Computed values

1. Zn2Cu3Ge in #166: r²SCAN+SOC average volume per atom 13 Å^3/atom
2. SrMg2P2 in #164: SOGGA average volume per atom 23 Å^3/atom
3. Ti5MoCo4 in #123, (110) biaxial strain, ε = +0.75%: MACE-MPA-0 (machine-learned potential) average volume per atom 14 Å^3/atom
4. La4O4TeS in #65, (100) biaxial strain, ε = +0.8%: PET-MAD-S 1.6 (machine-learned potential) average volume per atom 21 Å^3/atom
5. CdHg3Te2Se2 in #5: PET-OMat-S (machine-learned potential) average volume per atom 34 Å^3/atom
6. CdAgBi in P63mc: vdW-DF-cx+U average volume per atom 25 Å^3/atom
7. MgHg3S2SeTe in #8: DFT (r2SCAN) average volume per atom 28 Å^3/atom
8. CsCaI3 (cesium calcium iodide) in #63: hybrid DFT (HSE06) average volume per atom 46 Å^3/atom
9. ZnTiN2 (zinc titanium nitride) in #122, (001) biaxial strain, ε = +4.5%: PET-OMat-S (machine-learned potential) average volume per atom 13 Å^3/atom
10. ZnHfN2 in #166: DFT (PBEsol) average volume per atom 14 Å^3/atom
11. Ti2Pd2GeSi in #160, (0001) biaxial strain, ε = -1.2%: DFT (PBEsol) average volume per atom 16 Å^3/atom
12. Cd4HgSTe4 in #160: PET-OMAD-S (machine-learned potential) average volume per atom 32 Å^3/atom
13. Ag2CdZrS4 in I-42m: hybrid DFT (HSE06) average volume per atom 25 Å^3/atom
14. SrAgZn in #129: DFT (r2SCAN) average volume per atom 26 Å^3/atom
15. AsTe2 in #12: r²SCAN+D4 average volume per atom 30 Å^3/atom
16. Pb2InO3F in P4/nmm: HISS average volume per atom 16 Å^3/atom